First-principles data

- SrMg<sub>4</sub>Ge<sub>3</sub> (strontium magnesium germanide) in P4/mmm, barium atom occupying a strontium lattice site, 1/4 substitution: PBEsol density of states within about 0.4 eV of the Fermi level 0.196 states/eV per atom
- FeBiO<sub>4</sub> (iron bismuth oxide) in I4<sub>1</sub>md, (110) slab, 7.3 Å thick film: PBEsol net magnetic moment 0.50 μB per atom
- Zn<sub>3</sub>Al intermetallic in I4/mmm, neutral zinc antisite on the aluminum site, in the zinc-rich limit, using a cell of 32 atoms: HSE06 (remark: doubtful: it includes the strain energy of another functional's geometry) formation energy 0.10 eV
- Ta<sub>3</sub>W<sub>2</sub>Mo<sub>2</sub> intermetallic in P-1: HSE06 (remark: doubtful: it includes the strain energy of another functional's geometry) formation energy -0.09 eV per atom
- Ni<sub>9</sub>Ag<sub>2</sub>AuC<sub>3</sub> (nickel silver gold carbide) in P-3m1: PBEsol volume 10.8 Å³ per atom
- Be<sub>3</sub>ZnTe<sub>2</sub>S<sub>2</sub> in Cmm2: HSE06 calculated band gap 2.18 eV
- BaIrSnGe (barium iridium tin germanide) in P4/nmm, palladium atom occupying an iridium lattice site, 1/8 substitution: LDA density of states within about 0.4 eV of the Fermi level 0.498 states/eV per atom
- Eu<sub>2</sub>Ca<sub>4</sub>Sn<sub>5</sub>Pb<sub>3</sub> intermetallic in C2: HSE06 calculated band gap 0.00 eV
- Cs<sub>2</sub>MoOBr<sub>5</sub> (100) in I4mm, 15.0 Å thick film: r²SCAN+D3(BJ) ionization potential 5.95 eV
- C40 CrSi2 in P6222, Cu substituting for Si, 1 in 18: PBEsol (remark: doubtful) substitution energy 1.08 eV
- BaCaSi (barium calcium silicide) in Pnma, (010) slab, 5.0 Å thick film: MACE-MPA-0+D3(BJ) (machine-learned potential) surface energy 0.54 J/m²
- Ag<sub>2</sub>CdSnS<sub>4</sub> (silver cadmium tin sulfide) in Pm, phosphorus atom occupying a sulfur lattice site (site 2 of 4), 1/16 substitution: r²SCAN lattice constant a 6.783 Å, lattice constant b 3.993 Å, lattice constant c 7.276 Å, mean distance from the doped site to its 4 nearest neighbours 2.479 Å, change in volume per atom -0.761 %